Simulation summary

formula & system & method & remark & result \\
\hline
Zr(NEtMe)4 adsorbed on Ge(100)-(2×1), with one H on each dimer atom & coverage 0.39 per nm², intact & rev-vdW-DF2//r2SCAN+rVV10 & not checked against measurements & adsorption energy (negative if bound) -0.64 eV \\
W(NtBu)2(NMe2)2 adsorbed on Si(111), with one Cl on each top Si atom & coverage 0.65 per nm², intact & r2SCAN+rVV10 & not checked against measurements; the gap nearly closes, so it's sensitive to the cell and method & adsorption energy (negative if bound) -0.65 eV \\
Ru(dmbd)(CO)3 adsorbed on Ru(10-15) precovered with 5.9 CO per nm² & 1.69 nm² cell, dmbd: 2,3-dimethylbutadiene & optB88-vdW//rev-vdW-DF2 & the same calculation in rev-vdW-DF2 missed its lab check on clean surfaces & adsorption energy (negative if bound) -4.26 eV \\
Br/m-HfO2(-111) (bare surface) & areal density of adsorbates: 0.76 nm⁻² & ωB97M-V//r2SCAN+rVV10 & not checked against measurements & adsorption energy (negative if bound) -0.87 eV; adsorption energy (against half a free Br2 molecule) 0.14 eV \\